When dichlorobis(cyclopentadienyl)hafnium adsorbed on amorphous SiO₂ with 4.1 OH/nm² (1.45 nm² supercell) is calculated with transition-state theory on rev-vdW-DF2//r²SCAN+rVV10 (remark: not checked against measurements; one patch of a glass that a learned potential made; the reference surface relaxed to a lower form; the slab has a lower form), the Arrhenius activation energy E_a,des for desorption of the intact molecule, T = 250 °C is 1.11 eV, the log10 of the molecular desorption rate constant in s⁻¹ at 150 °C is 5.1, the log10 of the molecular desorption rate constant in s⁻¹ at 250 °C is 7.6, the log10 of the molecular desorption rate constant in s⁻¹ at 350 °C is 9.3 and the log10 of the molecular desorption rate constant in s⁻¹ at 450 °C is 10.6.